Calculations on the bound vacancy–hydrogen pair in Ti (P63/mmc) with r2SCAN+rVV10 on rescaled r2SCAN geometries (remark: not checked against measurements) yield a log₁₀ cv for 50% H trapping at 100 °C (cv in vacancies per host atom) of -4.4, a log₁₀ cv for 50% H trapping at 400 °C (cv in vacancies per host atom) of -2.7 and a log₁₀ cv for 50% H trapping at 800 °C (cv in vacancies per host atom) of -1.9.